Q: What does r2SCAN give for a Ga atom (bonded to 4 O; 3.07 Å from the defect) at interstitial H (charge -1; as a hydroxyl; nearest metals In at 2.6 Å, In at 2.6 Å, Ga at 2.7 Å, Ga at 2.8 Å and In at 2.8 Å) in low-density amorphous InGaZnO4 (5.24 g/cm³) (remark: such values missed their lab check; a learned potential made the glass; metals trap two of the electrons, and in HSE06 such forms are almost never as stable as charge +1)?
A: The ⁷¹Ga QCC (C_Q) is 20.9 MHz and the asymmetry parameter η of the electric field gradient tensor is 0.27.